Simulation summary

HISS predicts that iron in an interstitial position in beta-Si$_3$N$_4$ (P6$_3$/m) (M$_{tot}$ = 2 μ_B at q = -2, M$_{tot}$ = 1 μ_B at q = -3) (remark: the same atoms are lower as another defect; may be a broken-symmetry spin state; such values missed their lab check) has a vertical photoionization energy (electron release from charge -3) of 1.17 eV and a vertical emission energy if radiative (hole capture at charge -3) of 5.46 eV.
r²SCAN gives interstitial oxygen in monoclinic HfO$_2$ (P2$_1$/c) (M$_{tot}$ = 0 μ_B at q = +2, M$_{tot}$ = 1 μ_B at q = +1) (remark: one charge would lose its carrier to a band; the host also self-traps holes; such energies were too low in their lab check) a vertical photoionization energy (hole release from charge +2) of 3.34 eV.
HISS gives a nitrogen substitutional on oxygen in beta-Ga$_2$O$_3$ (C2/m) (O site, CN = 3 (Ga), d$_{avg}$ = 1.87 Å, M = 1 μB (q = +2), 0 μB (q = +1), metastable at q = +2) (remark: the host also self-traps holes; such values missed their lab check) a vertical photoionization energy (hole release from charge +2) of 2.14 eV.
HSE predicts that nitrogen in an interstitial position in alpha-quartz SiO$_2$ (P3$_2$21) (μ$_{tot}$(q = -2) = 1 μB, μ$_{tot}$(q = -3) = 0 μB, q = -2 in a metastable atomic configuration) (remark: one charge is never the lowest (negative U); an unsure charge correction; such energies were too low in their lab check) has a vertical photoionization energy (electron release from charge -3) of 4.06 eV and a vertical emission energy if radiative (hole capture at charge -3) of 3.77 eV.
HISS gives an aluminum–vacancy defect pair ($\mathrm{Al_{Ga}}$–$\mathrm{Vac_{O}}$) in monoclinic InGaZnO$_4$ (P2/m) (cations ordered, O site, first shell of 1 Ga + 3 In with mean distance 2.15 Å, m$_{tot}$ = 1 μB at q = +1 and 0 μB at q = 0, metastable (not lowest-energy) state at q = 0) (remark: one charge is never the lowest (negative U); the pair isn't bound at some charges; such values missed their lab check) a vertical photoionization energy (electron release from charge 0) of 1.69 eV and a vertical emission energy if radiative (hole capture at charge 0) of 2.36 eV.
HSE gives oxygen in an interstitial position in alpha-GaN (μ$_{tot}$(q = -1) = 1 μB, μ$_{tot}$(q = -2) = 0 μB, q = -2 in a metastable atomic configuration) (remark: one charge is never the lowest (negative U); such energies were too low in their lab check) a vertical photoionization energy (electron release from charge -2) of 1.82 eV and a vertical emission energy if radiative (hole capture at charge -2) of 1.39 eV.
r²SCAN predicts that carbon in an interstitial position in corundum (Al$_2$O$_3$) (μ$_{tot}$(q = +2) = 0 μB, μ$_{tot}$(q = +1) = 1 μB, q = +2 in a metastable atomic configuration) (remark: the same atoms are lower as another defect; one charge is never the lowest (negative U); such energies were too low in their lab check) has a vertical photoionization energy (electron release from charge +1) of 5.79 eV and a vertical emission energy if radiative (hole capture at charge +1) of 1.36 eV.
r²SCAN gives an iron–hydrogen defect pair ($\mathrm{Fe_{i}}$–$\mathrm{H_{i}}$) in diamond cubic Si (μ$_{tot}$(q = +1) = 2 μB, μ$_{tot}$(q = 0) = 3 μB, q = 0 in a metastable atomic configuration) (remark: such energies were too low in their lab check) a vertical photoionization energy (electron release from charge 0) of 0.70 eV and a vertical emission energy if radiative (hole capture at charge 0) of 0.07 eV.
DD-r2SCAN gives Rh on Zr's site in monoclinic ZrO2 (P21/c) (net spin 1 μB at charge -4 and 0 μB at charge -5, in a metastable form at charge -5) (remark: one charge is never the lowest (negative U); it has rearranged away from the named sites; a lower electronic state was found; such values missed their lab check) a vertical photoionization energy (electron release from charge -5) of 1.85 eV.